compound; space group; system; method; result
Li2SrSiTe4; I-42m, tetragonal; +1.6% biaxial strain in the (001) plane; DFT (r2SCAN); V/N 30.7 Å^3/atom
Ti4C2SbAs; P-6m2, hexagonal; on the lattice of Sc4C2SbAs; optB88-vdW; computed bandgap energy 0.00 eV